{"formula": "periclase (MgO)", "case": "F_O center, charge +1, atom: Mg with 5 O at 2.01 to 2.08 Å and 1 F at 2.21 Å, 2.2 Å from the defect", "xc": "PBEsol ΔSCF on r2SCAN geometries", "remark": "such values missed their lab check, which had only other elements; the frozen core may make Mg's shifts 10 to 20% too large", "binding-energy shift of the Mg 2p photoemission peak from its position in the defect-free material [eV]": 0.72}